Simulation summary

Compound  Space group  Case  Method  Remark  Ionization energy [eV]
(100) orthorhombic CaHOF surface  Pmn2₁, No. 31  8.8 Å film  DFT (r2SCAN)  -  5.7
CuBiS2  Fdd2  (100) surface, 7.6 Å film  DFT (LDA)  -  4.5
calcium vanadium oxide (Ca₂VO₄)  -  film, in (010) orientation,, about 14 Å thick (on the ordered crystal's own axes), with Pb for the outermost Ca  DFT (r2SCAN)  -  3.9
(001) m-ZrO₂ surface  -  10.4 Å film  HSE06@PBE  -  8.2
rhombohedral SiP  R3̄m, No. 166  2D sheet, 3 layers  mTASK  -  5.5
monoclinic lead cadmium telluride (Pb₄CdTe₅)  C2/m, No. 12  (100)-oriented surface, 11.6 Å film  HISS  -  4.9
monoclinic yttrium silver sulfide (YAgS₂)  C2/m, No. 12  (001)-oriented surface, 12.2 Å film  hybrid DFT (HSE06)  -  5.9
titanium tantalum oxide (TiTaO₄)  -  film, in (010) orientation,, about 11 Å thick (on the ordered crystal's own axes), with S for the outermost O  hybrid DFT (HSE06)  -  6.2
tin sulfide (SnS₂)  -  oxygen substituting for sulfur in a sheet, 1 in 24  HSEsol  -  7.4
CsSrSbBr6  P312  (11-20) surface, 11.4 Å film  DFT (PBEsol)  doubtful: the cells may differ in a second way, such as a distortion that only some of them made, so their differences needn't come from the stated change  6.4
BaSn2Te3  C2/c  (010) surface, 9.9 Å film  DFT (LDA)  -  4.2
ScBi2SbTe6  Pm  sheet, 2 layers  r2SCAN+D3(BJ)  doubtful  5.5